DFT results

Formula, Case, Method, Remark, Result
"magnesium- and hafnium-codoped wurtzite AlN, with 16.7% and 16.7% of cation sites occupied, respectively", "zero stress, one Al32Mg8Hf8N48 special quasirandom structure (SQS)", r2SCAN+rVV10, -, average AIM (Bader) charge of Al 2.49 e; average AIM (Bader) charge of Mg 1.69 e; average AIM (Bader) charge of Hf 2.32 e; average AIM (Bader) charge of N -2.33 e
"AlN (wurtzite), Yb content 4.17% of cation sites", "zero stress, one Al46Yb2N48 special quasirandom structure (SQS)", r2SCAN+rVV10, -, average AIM (Bader) charge of Al 2.50 e; average AIM (Bader) charge of Yb 1.91 e; average AIM (Bader) charge of N -2.47 e
rock salt Al0.67Sc0.33N with Y on 8.33% of the cation sites, "stress-free, one quasi-random Al28Sc16Y4N48 cell", r2SCAN+rVV10, -, average AIM (Bader) charge of Al 2.51 e; average AIM (Bader) charge of Sc 1.89 e; average AIM (Bader) charge of Y 1.96 e; average AIM (Bader) charge of N -2.26 e
"magnesium- and titanium-codoped wurtzite AlN, with 8.33% and 8.33% of cation sites occupied, respectively", "(0001) film, in-plane biaxial strain 0%, a single quasi-random Al40Mg4Ti4N48 configuration", r2SCAN+rVV10, -, average AIM (Bader) charge of Al 2.50 e; average AIM (Bader) charge of Mg 1.69 e; average AIM (Bader) charge of Ti 2.05 e; average AIM (Bader) charge of N -2.39 e
tetragonal (P42/nmc) HfO2:Al with Al at a cation-site fraction of 6.25% and compensating V_O at an O-site fraction of 1.56%, "in-plane lattice fixed to the polar phase's (111) plane at -2% biaxial strain, most stable orientation of this phase, one Hf30Al2O63 special quasirandom structure", r2SCAN+rVV10, "the tetragonal cell is distorted, and is tetragonal only on average", average AIM (Bader) charge of Al 2.58 e; average AIM (Bader) charge of Hf 2.73 e; average AIM (Bader) charge of O -1.38 e
wurtzite Al0.67Sc0.33N with B on 16.7% of the cation sites, "(0001) film at +1% biaxial strain, one quasi-random Al24Sc16B8N48 cell", r2SCAN+rVV10, -, average AIM (Bader) charge of Al 2.49 e; average AIM (Bader) charge of Sc 1.90 e; average AIM (Bader) charge of B 2.25 e; average AIM (Bader) charge of N -2.25 e
"Hf0.5Zr0.5O2:Al,Ce (P21/c monoclinic), Al on 6.25% and Ce on 3.12% of cation sites, compensating vacancies on 1.56% of O sites", "zero stress, one Zr15Hf14Al2CeO63 special quasirandom structure (SQS)", r2SCAN+rVV10, -, average AIM (Bader) charge of Al 2.59 e; average AIM (Bader) charge of Hf 2.72 e; average AIM (Bader) charge of Zr 2.68 e; average AIM (Bader) charge of Ce 2.40 e; average AIM (Bader) charge of O -1.36 e
sphalerite-structure AlN:Lu (41.7 at.% of cations), "zero stress, one Al28Lu20N48 special quasirandom structure (SQS)", r2SCAN+rVV10, -, average AIM (Bader) charge of Al 2.48 e; average AIM (Bader) charge of Lu 1.90 e; average AIM (Bader) charge of N -2.23 e